RPBE gives S diffusion along the Σ9 (221)[1-10] symmetric tilt grain boundary in fcc Cu (remark: the same calculation in r2SCAN missed its lab check) a segregation energy from the energetically most favorable site in bulk copper (negative if exothermic) of -0.60 eV.